First-principles data

TiHf3Mo2C3 (No. 156), constrained to the TiNb3Mo2C3 lattice; optPBE-vdW; density of states within about 0.2 eV of the Fermi level: 0.969 states/eV per atom
Ga3NPSb (No. 156), shear strain of +2.25% between the [0001] and [11-20] directions; r2SCAN+D3(BJ); density of states within about 0.2 eV of the Fermi level: 0.146 states/eV per atom; energy relative to the unstrained cell: 1.116 meV/atom; shear stress: 0.816 GPa
Ca2AuCuP2 (P-6m2), +1% biaxial strain in the (10-10) plane, other dimensions held; LDA; density of states within about 0.2 eV of the Fermi level: 0.213 states/eV per atom
LuAu2In2 (I4/mmm); MS2 (remark: doubtful); density of states within about 0.2 eV of the Fermi level: 0.438 states/eV per atom
TaAu3 (No. 187); r2SCAN; density of states within about 0.2 eV of the Fermi level: 0.422 states/eV per atom; mean Fermi velocity: 6.463 10⁵ m/s; Drude plasma energy (mean over directions): 5.683 eV; Drude plasma energy (in the basal plane): 6.123 eV; Drude plasma energy (along c): 4.679 eV; resistivity times mean free path, ρλ (mean over directions): 11.39 10⁻¹⁶ Ω m²
B2 cobalt monosilicide, shear strain of +4.5% between the [001] and [110] directions; PBEsol; density of states within about 0.2 eV of the Fermi level: 0.893 states/eV per atom; mean Fermi velocity: 2.540 10⁵ m/s; spin polarisation near the Fermi level: -54.49 %; largest spin moment on one atom: 0.484 μB; energy relative to the unstrained cell: 5.350 meV/atom; shear stress: 3.716 GPa
MoRh (No. 10); HSE06; density of states within about 0.2 eV of the Fermi level: 0.577 states/eV per atom
A15 V3Au, constrained to the V3Ga lattice; PBEsol; density of states within about 0.2 eV of the Fermi level: 1.675 states/eV per atom; largest spin moment on one atom: 0.000 μB